First-principles data

compound, space group, system, functional, "m_e* (HSE06 w/o SOC, lightest direction) [m₀]", HSE06 conduction-band effective mass in the heavy-mass direction neglecting spin–orbit interaction [m₀], "assured m*_DOS,e (HSE06, no SOC) [m₀]", "electron Fermi surface complexity factor (HSE06, no SOC)", assured HSE06 conduction-band complexity factor without SOC, smallest same-k energy spacing of the first and second conduction bands near the band edge in HSE06 without spin-orbit interaction [eV]
Mg₆Zn₇InTe₇Se₇, R3, carriers: electrons, HSE06 hybrid DFT, 0.42, 0.43, 0.38, 0.80, 0.80, 0.76